First-principles data

Compound, Case, Theory, Remark, Shortest Zn-In bond length between adsorbate and surface [Å], Shortest Zn-O bond length between adsorbate and surface [Å], Largest Zn-C bond length change upon adsorption [Å]
"ZnEt2 adsorbed on hydroxylated bixbyite In2O3(111), with 3.4 bridging OH per nm²", "coverage 0.56 per nm², intact", r²SCAN+rVV10, "at best metastable, as a reacted form is lower in r2SCAN+rVV10; a bond of the surface opens", 2.92, 2.01, 0.105